Calculated properties

A Bi atom occupying a Ta lattice site in hexagonal MoNbTa2Se8 (P-6m2, hexagonal) (16.7% Bi substitution) was studied in r2SCAN+rVV10, where its density of states N(E) averaged over approximately EF ± 0.4 eV equals 0.456 states/eV per atom.
Within r2SCAN+SOC, a Bi atom occupying a Se lattice site in a sheet of WNbS3Se (site fraction 1/6) is found to have a density of states N(E) averaged over approximately EF ± 0.4 eV of 0.383 states/eV per atom.
An Y atom occupying a Pt lattice site in MoPt2-type Pt2W (site fraction 1/18) was studied in GGA-PBEsol, where its density of states N(E) averaged over approximately EF ± 0.4 eV equals 0.594 states/eV per atom.
Within GGA-PBEsol, the neutral Zn vacancy (site 3 of 4) in trigonal Zn8LaCa3 (P3, trigonal) (36-atom host supercell) is found to have a density of states N(E) averaged over approximately EF ± 0.4 eV of 0.514 states/eV per atom.
Within BEEF-vdW, monoclinic TiNb3Hf2C6 (C2/m, monoclinic) is found to have a density of states N(E) averaged over approximately EF ± 0.4 eV of 0.315 states/eV per atom.
Within r2SCAN+D3(BJ)-ATM, Zr3VIn2C2 (P3m1) (remark: doubtful: a missing or small moment may come from starting with too little spin, or none) is found to have a density of states N(E) averaged over approximately EF ± 0.4 eV of 0.418 states/eV per atom.
A neutral Ga-on-Zn antisite in rhombohedral Ga2Zn2LaCa2 (R-3m, rhombohedral) (28-atom host supercell) was studied in r²SCAN, where its density of states N(E) averaged over approximately EF ± 0.4 eV equals 0.486 states/eV per atom.
Within r²SCAN, monoclinic Co3Ir4Fe (C2/m, monoclinic) is found to have a density of states N(E) averaged over approximately EF ± 0.4 eV of 1.155 states/eV per atom, an electron spin polarization in an energy window around EF of -9.37 % and a largest local spin magnetic moment μ_spin of 3.183 Bohr magnetons.
Within r2SCAN+SOC, tetragonal ZnRhIrTa (I-4m2, tetragonal) is found to have a density of states N(E) averaged over approximately EF ± 0.4 eV of 0.282 states/eV per atom.
Within HSE, FePd3Ni2 (P2/m) (remark: doubtful: it relaxed to a cell whose proportions differ from the given one's by over 8%) is found to have a density of states N(E) averaged over approximately EF ± 0.4 eV of 0.346 states/eV per atom, an electron spin polarization in an energy window around EF of -51.16 % and a largest local spin magnetic moment μ_spin of 3.716 Bohr magnetons.
Within r2SCAN+D3(BJ), a neutral Nb-on-Au antisite in Nb2RhAu2 (Immm) (35-atom cell) is found to have a density of states N(E) averaged over approximately EF ± 0.4 eV of 0.672 states/eV per atom.
An Au atom occupying a Mg lattice site (14-fold site) in tetragonal Al2Mg6Ba (P4/mmm, tetragonal) (8.33% Au substitution) was studied in BLYP, where its density of states N(E) averaged over approximately EF ± 0.4 eV equals 0.471 states/eV per atom.
Within SCAN+rVV10, Hf substituting for Sc (site 3 of 4) in Sc5Ga3 (C2/m) (1 in 20) is found to have a density of states N(E) averaged over approximately EF ± 0.4 eV of 0.848 states/eV per atom.
Within HSE, tetragonal AlPt2Mg (I4/mmm, tetragonal) is found to have a density of states N(E) averaged over approximately EF ± 0.4 eV of 0.218 states/eV per atom.
Within rev-vdW-DF2, monoclinic MoTa2Ge2Si4 (C2, monoclinic) is found to have a density of states N(E) averaged over approximately EF ± 0.4 eV of 0.321 states/eV per atom.
Within r²SCAN, a neutral Pd-on-Cu antisite in tetragonal AlGaCu2Pd2Zr2 (P-4m2, tetragonal) (32-atom host supercell) is found to have a density of states N(E) averaged over approximately EF ± 0.4 eV of 0.416 states/eV per atom.
A neutral Ba interstitial in rhombohedral Cu3BaS3 (R-3, rhombohedral) (28-atom host supercell) was studied in r2SCAN+SOC, where its density of states N(E) averaged over approximately EF ± 0.4 eV equals 0.428 states/eV per atom.
Within HSE, a La atom occupying a Sr lattice site (next to 2 Mg and 5 Zn) in orthorhombic Zn3MgSr4 (Pmm2, orthorhombic) (site fraction 1/16) is found to have a density of states N(E) averaged over approximately EF ± 0.4 eV of 0.790 states/eV per atom.
Within r²SCAN, UPdSn (P63/mmc) is found to have a density of states N(E) averaged over approximately EF ± 0.4 eV of 0.786 states/eV per atom, an electron spin polarization in an energy window around EF of 46.82 % and a largest local spin magnetic moment μ_spin of 2.513 Bohr magnetons. Measurements on UPdSn (GaGeLi type, P63mc) find an ordered moment of 2 μB (for U, approximate value).
Within HSE12, a Fe atom occupying a Si lattice site in A15 Mo3Si (Pm-3n, cubic) (site fraction 1/8) is found to have a density of states N(E) averaged over approximately EF ± 0.4 eV of 0.367 states/eV per atom, an electron spin polarization in an energy window around EF of -4.44 %, a net magnetic moment of the simulation cell (spin only) of 3.604 Bohr magnetons and a largest local spin magnetic moment μ_spin of 3.475 Bohr magnetons.
γ-Ti3O5 was studied in HSE (remark: doubtful: the cell isn't fully relaxed), where its density of states N(E) averaged over approximately EF ± 0.4 eV equals 0.110 states/eV per atom.
Within HSE12s, an Y atom occupying a La lattice site (next to 1 Ga and 7 Zn) in rhombohedral GaZn3La4 (R-3m, rhombohedral) (site fraction 1/16) is found to have a density of states N(E) averaged over approximately EF ± 0.4 eV of 0.808 states/eV per atom.
Ca2Co4Ge3P (P4mm) was studied in GGA-PBEsol, where its density of states N(E) averaged over approximately EF ± 0.4 eV equals 0.602 states/eV per atom, its electron spin polarization in an energy window around EF equals 6.79 %, its VRH shear modulus G equals 63.63 GPa, its polycrystalline Young's modulus (Hill) equals 158.5 GPa, its elastic stiffness constant C11 equals 184.3 GPa and its elastic stiffness constant C12 equals 38.86 GPa.
Within HSE, a neutral Si interstitial in hexagonal ZnLaSi (P6_3/mmc, hexagonal) (36-atom host supercell) is found to have a density of states N(E) averaged over approximately EF ± 0.4 eV of 0.401 states/eV per atom.